Calculated properties

crystal & symmetry & case & theory & electron effective mass m* [mₑ] & experiment \\
\hline
ordered CdS0.8Se0.2 & Imm2 & +2.4% uniaxial strain along [001] & DFT (PBEsol) & 0.10 & - \\
AsIn6P5 & C222 & +2.4% biaxial strain in the (001) plane, other dimensions held & r2SCAN+D3(BJ) & 0.04 & - \\
3C-silicon carbide & - & +3% biaxial strain in the (111) plane & PBE+D3 & 0.30 & unstrained SiC (zincblende, F-43m): electron mass = 0.31 m_e \\
cubic double perovskite BiCs2I6Na & - & - & r2SCAN meta-GGA & 0.35 & - \\
BaLi2O7Ta2 & I4/mmm & +1.5% uniaxial strain along [110] & r2SCAN meta-GGA & 0.45 & - \\
Bi2ClIO2 & Pmn2_1 & - & r2SCAN+D3(BJ) & 0.55 & - \\
CdSnO3 (cadmium metastannate) & C2/m & +1% biaxial strain in the (010) plane & DFT-LDA & 0.12 & - \\
AlInN3Sc & P3m1 & - & DFT-LDA & 0.50 & - \\